DFT results

low-density a-InGaZnO4 (ρ = 5.24 g/cm³), Ga atom (bonded to 4 O; 2.49 Å from the defect) at interstitial H (charge -1; as H on metal; nearest metals Ga at 1.6 Å, Ga at 2.5 Å, In at 2.7 Å, Ga at 3.2 Å and Ga at 3.8 Å) by r2SCAN (remark: not checked against measurements; a learned potential made the glass; usually not the lowest form at this charge; without the cell's charged background, about 0.2 eV higher per unit of positive charge; with the core hole its sign may differ) → Ga 1s binding energy shift in the initial-state approximation, relative to the Ga mean in the pristine film -0.15 eV, initial-state gallium 1s core-electron binding energy minus that of the same atom without the defect 0.03 eV